Within vdW-DF-cx, the neutral zinc vacancy in orthorhombic Cd2ZnS3 (cadmium zinc sulfide) [Imm2] (30-atom cell, from the pure elements) (remark: doubtful: it includes the strain energy of another functional's geometry) is found to have a defect formation energy of 4.05 eV.
Within DFT-PBEsol, neutral antimony on the aluminum site (site 2 of 2) in orthorhombic InAl3Sb4 (indium aluminum antimonide) [Amm2] (32-atom cell, from the pure elements) is found to have a defect formation energy of 1.53 eV.
Within DFT (r2SCAN), neutral arsenic on the zinc site in rhombohedral ZnSnAs2 (zinc tin arsenide) [R3m] (28-atom cell, from the pure elements) is found to have a defect formation energy of 2.33 eV.
Within MACE-MPA-0 (machine-learned potential), the neutral tantalum vacancy in trigonal TiTaAlC (titanium tantalum aluminum carbide) [P-3m1] (32-atom cell, from the pure elements) is found to have a defect formation energy of 4.00 eV.
The neutral boron vacancy (site 2 of 4) in orthorhombic WFe2B3 (tungsten iron boride) [Amm2] (36-atom cell, from the pure elements) was studied in MACE-MPA-0 (machine-learned potential), where its defect formation energy equals 0.85 eV.
A neutral Mo vacancy (site 1 of 2) in NbMoN2 [P3m1] (32-atom cell, from the pure elements) was studied in DFT (r2SCAN) (remark: doubtful: it includes the strain energy of another functional's geometry), where its defect formation energy equals 2.48 eV.
A neutral Si vacancy (site 5 of 6) in CSi3 [P3m1] (under -0.5% of biaxial strain in the (0001) plane, 32-atom cell, Si-rich) was studied in MACE-MPA-0 (machine-learned potential), where its defect formation energy equals 0.13 eV.
Neutral hydrogen in an interstitial position in clausthalite (lead selenide) (32-atom cell, Se-rich) was studied in PET-OMat-S (machine-learned potential), where its defect formation energy equals 1.14 eV.